{"compound": "XeF2 adsorbed at the bare (10-10) facet of GaN", "system": "coverage 1.01 per nm², reacted: split into Xe (unbound) and 2 × F (on Ga), 2 Xe-F bonds opened", "method": "rev-vdW-DF2//r²SCAN+rVV10", "remark": "not checked against measurements; other products may be lower", "reactive adsorption energy relative to the gas-phase molecule (negative = exothermic) [eV]": -4.35}
{"compound": "SiH2Cl2* dissociation into SiHCl2* and H* on Si-terminated NbSi2(10-12) with 5.2 preadsorbed I atoms per nm²", "system": "supercell area of 1.53 nm²", "method": "r²SCAN+rVV10//rev-vdW-DF2", "remark": "the same calculation in rev-vdW-DF2 missed its lab check on clean surfaces' barriers; the layer rearranges into a higher form than its reference, and a lower one may exist; the barrier may be far too high, as the top wasn't joined to the reactant; no saddle, as the path falls straight to the products", "height of the proposed path's energy maximum above the individually adsorbed products [eV]": 0.74}